compound & symmetry & case & functional & remark & result \\
\hline
SrIrZnSn & R3m & Sb substituting for Sn, 1 in 8 & hybrid DFT (HSE06) & - & density of states within about 0.4 eV of the Fermi level 0.295 states/eV per atom \\
monoclinic In₂Te₃ & #12 & nanosheet, 2L & r2SCAN+D3(BJ) & - & cleavage energy 0.26 J/m2 \\
rhombohedral Al₃PO₇ & #160 & neutral V_O center (4-fold site), 33-atom supercell, elemental reference states & DFT (r2SCAN) & doubtful: two programs disagree under PBEsol & defect formation energy 5.79 eV \\
cubic CaYIr & #216 & - & DFT (r2SCAN) & - & volume 26.0 Å³/atom \\
Pd7In & - & (100) film, about 8 Å thick, with Mg for the outermost In & hybrid DFT (HSE06) & - & work function 4.86 eV \\
In6P5As & P-4m2 & C substituting for P (site 2 of 3), 1 in 10 & DFT (r2SCAN) & - & lattice constant a 4.149 Å; lattice constant c 17.62 Å; mean distance from the doped site to its 4 nearest neighbours 2.227 Å; change in volume per atom -3.533 % \\
tetragonal CaPd₄P₂(001) surface & #136 & d_slab = 5.5 Å & rev-vdW-DF2 & doubtful & density of states within about 0.2 eV of the Fermi level 0.768 states/eV per atom \\
trigonal Ta₂WAlC₂ & #156 & neutral V_Al center (next to 6 Al, 3 Ta and 3 W), 48-atom supercell & r2SCAN+SOC & - & density of states within about 0.4 eV of the Fermi level 0.318 states/eV per atom \\
NbMoSe₄ & - & neutral V_Se center (next to 2 Mo and 1 Nb) in a sheet, 36-atom supercell, elemental reference states & hybrid DFT (HSE06) & doubtful: it includes the strain energy of another functional's geometry & defect formation energy 2.50 eV \\
triclinic Pb₂SnS₂Se & #1 & - & SCAN & - & theoretical gap between filled and empty levels 0.140 eV \\
trigonal HfNbInC & #164 & - & DFT (r2SCAN) & - & energy of formation -0.70 eV/atom \\
hexagonal MnFeSi & #189 & - & PET-OMat-S (machine-learned potential) & without LO-TO splitting & top optical phonon 442 cm-1 \\